Computed values

| Formula | Space group | System | Method | Remark | Result |
|---|---|---|---|---|---|
| Mo2MnMgO8 | P-1 | 2 + 2 superlattice | SCAN+rVV10 | not the ground state | mean electron mass 1.63 electron masses |
| Al3PtCu | P2/m | 1 + 1 superlattice | DFT (LDA) | - | density of states within about 0.4 eV of the Fermi level 0.209 states/eV per atom |
| NiNb | P4/mmm | - | DFT-PBEsol | - | volume 14 Å³ per atom |
| Hf3Nb3Si2 | R32 | 1 + 1 superlattice | PBEsol+DMFT | - | largest lasting moment of a d shell in the paramagnet 0.159 μB; largest instantaneous moment of a d shell 1.741 μB; mass enhancement of the quasiparticles 1.071 |
| PbSnCo2Mn2Zr2 | P-4m2 | 1 + 1 superlattice | DFT (r2SCAN) | not the ground state; doubtful: the cells may be in different spin or electronic states, so their differences needn't come from the stated change | density 9.056 g/cm³; mean distance to the nearest neighbour 2.774 Å; mean distance from Sn to its 8 nearest neighbours 2.764 Å |
| CoIrWMo | P4/mmm | 1 + 1 superlattice | DFT (LDA) | - | density of states within about 0.4 eV of the Fermi level 0.690 states/eV per atom |
| Ni3Ir | Imm2 | - | DFT (r2SCAN) | - | net moment 0.6 μB per atom |
| Ni4Co3Mo | I4/mmm | - | PET-OMat-S (machine-learned potential) | - | volume 11 Å³ per atom |
| Sc3BiSbTe | P2/c | 2 + 2 superlattice | PET-OMAD-S (machine-learned potential) | - | energy of formation -1.0 eV per atom |
| D022 Al3Nb | I4/mmm | - | PBEsol+DMFT | - | largest lasting moment of a d shell in the paramagnet 0.069 μB; largest instantaneous moment of a d shell 1.699 μB; mass enhancement of the quasiparticles 1.081 |
| Ba4Hg3Ga | Pmm2 | - | rMS-RPBEl | doubtful: it includes the strain energy of another functional's geometry | energy of formation -0.5 eV per atom |
| BaWNiAs2 | I-4m2 | - | SevenNet-0 (machine-learned potential) | - | shear modulus (Hill average) 13.26 GPa; Young's modulus (Hill average) 36.90 GPa; elastic constant C11 77.93 GPa; elastic constant C12 70.89 GPa; elastic constant C13 49.21 GPa; elastic constant C33 53.17 GPa |
| Pd4YCaSi2P2 | Pmn21 | 2 + 2 superlattice | DFT-PBEsol | - | energy of formation -1.0 eV per atom |
| SnCoMn2 | F-43m | - | DFT-PBEsol | doubtful | density of states within about 0.4 eV of the Fermi level 0.982 states/eV per atom; spin polarisation near the Fermi level 51.77 %; largest spin moment on one atom 2.970 μB |
| InZrHfMg | Pmma | 1 + 1 superlattice | HISS | - | volume 22 Å³ per atom |
| Co8FeAg | P2/c | 2 + 2 superlattice | DFT-PBEsol | - | net moment 1.6 μB per atom |